ordered Ba0.5Sr0.5Al2O4 (Imm2, No. 44), neutral O vacancy (site 2 of 3), relative to the pure elements, supercell of 28 atoms by HSE06 (remark: doubtful: it includes the strain energy of another functional's geometry) → defect formation energy 6.18 eV